DFT results

compound  symmetry  case  functional  remark  electron affinity [eV]
Cs2IrCl4Br2(100) slab  I4/mmm, #139  3.7 Å slab  HSE12  doubtful: this k-mesh is coarse for a metal  5.33